DFT results

| Compound | Symmetry | Theory | Formation enthalpy [eV per atom] | lab value |
|---|---|---|---|---|
| BaMgSn | P4/nmm | DFT-r2SCAN | -0.7 | - |
| LaMgPd6 | P4/mmm | DFT-r2SCAN | -0.6 | - |
| La2Ir3AuSi4 | P-4m2 | DFT-r2SCAN | -0.9 | - |
| Mg6Pd5As | Immm | DFT-r2SCAN | -0.7 | - |
| Fe2Ti3P6O24Te | P1 | r²SCAN+U | -2.5 | - |
| Ho2Pt9Ge3 | C2/c | DFT-r2SCAN | -0.8 | - |
| Cu11In9 | P2/m | DFT-r2SCAN | 0.0 | - |
| Ca2Ru2SnSi | P4mm | DFT-r2SCAN | -0.6 | - |
| C14H8N2 | P21/c | r²SCAN+rVV10 | 0.1 | - |
| C14H12ClN3OS | P-1 | r²SCAN+rVV10 | -0.1 | - |
| GdPSeS3 | P-1 | r²SCAN+rVV10 | -1.1 | - |
| FeN (iron mononitride) | F-43m | DFT-r2SCAN | -0.1 | - |
| Ca2IrPtSn4 | Amm2 | DFT-r2SCAN | -0.7 | - |
| Cu2(OH)3Cl (copper oxychloride) | C2/m | r²SCAN+U | -1.0 | Cu4Cl2(OH)6 (atacamite, Pnma): formation enthalpy = -396.2 kcal/mol, or -0.9545 eV/atom |
| CaMg2Pt | Pnma | DFT-r2SCAN | -0.7 | - |
| Pu2F5 | C2/c | r²SCAN+U | -4.0 | - |